Calculated properties

Q: What does DFT (r2SCAN) give for Mg2Zr5C3N3 [R3m]?
A: The cell volume per atom is 13.3 Å^3/atom.

Task: estimate the r²SCAN+rVV10 result for TlBa2TaO6 [Fm-3m].
Answer: cell volume per atom 14.8 Å^3/atom